DFT (PBEsol) predicts that RuNiGe4 in R-3m has a density of 7.827 g/cm³, a mean distance to the nearest neighbour of 2.468 Å, a lattice constant a of 4.054 Å, a lattice constant c of 20.14 Å and a mean distance from the Ge site to its 10 nearest neighbours of 2.726 Å.